crystal, system, method, remark, segregation energy relative to an interstitial site in bulk TiSi2 (negative = favourable) [eV]
H in an interstitial position at the (131) twin GB of C54 TiSi2, "most stable interstitial site, one solute atom per 0.73 nm², with a the shortest axis and c the longest", r²SCAN, not checked against measurements, -0.27